## Si(111), with one H on each top Si atom, Br atom (bonded to Si of the surface; one of 2 alike) of reacted Br2 (split into 2 × Br (on Si)), coverage 0.87 per nm²
PBEsol ΔSCF on r²SCAN+rVV10 geometries results
remark: not checked against measurements; other products may be lower
Br 3d5/2 core-level shift (CLS) from Br bonded to Br in the free Br2 molecule: -3.52 eV